crystal	case	theory	electronic density of states near the Fermi level (within about 0.2 eV) [states/eV per atom]	⟨vF⟩ [10⁵ m/s]	half-trace of the in-plane stress tensor (compression negative) [GPa]
4H-Ag	+2% equibiaxial strain in (0001), other strain components zero	r²SCAN-L	0.284	13.64	3.655